TaRuCo (#194), (10-10) slab, film 10.9 angstroms in thickness by r²SCAN => vacuum work function 4.00 eV
SnSi2Ge3 (#12) by SCAN+rVV10 (remark: doubtful: it includes the strain energy of another functional's geometry) => formation energy from the elements 0.09 eV/atom
Ca3Cd4 (#71) by PBEsol => formation energy from the elements -0.32 eV/atom
MgSO4 (#31), neutral oxygen-site vacancy (site 2 of 3), 24 atoms per supercell by TASK => calculated widest gap in the density of states around E_F 7.579 eV, calculated E_LUMO − E_HOMO 7.579 eV